Simulation summary

## YNbPt2Sn2 (Pmn21), holes
r2SCAN+SOC results
remark: The undoped crystal's own electrons and holes change the coefficient by 10 μV/K or more up to 10¹⁸ per cm³ at 600 K and up to 10¹⁹ at 900 K, and the second set's often at heavier doping and lower temperature too. Those values, of which some even have their sign reversed, hang on the gap, and on giving electrons and holes the same relaxation time. HSE06 gives these bands a gap of 0.93 eV
S (900 K, doping 1e+18 cm⁻³): -29 μV K⁻¹
S (900 K, doping 1e+19 cm⁻³): 267 μV K⁻¹
S (900 K, doping 1e+20 cm⁻³): 285 μV K⁻¹
S (900 K, doping 1e+21 cm⁻³): 122 μV K⁻¹